DFT results

Q: What does HSE06 hybrid DFT give for substitutional N on an O site near the amorphous Al₂O₃/amorphous InGaZn₄O₇ interface (6.4 Å into the amorphous InGaZn4O7 from interface 1, at a site bonded to 1 Ga + 1 In + 2 Zn) (remark: one site in one model; the glass itself may hold the carrier; includes a wider rearrangement of the stack; this method missed its lab check; includes rebonding)?
A: The E − EV of amorphous InGaZn₄O₇ for the vertical +1 → +2 transition is -0.11 eV, the E_relax after vertical transition (+1 → +2) is 1.59 eV and the mass-weighted structural difference between the equilibrium geometries in charge states +2 and +1 is 12.2 amu^½ Å.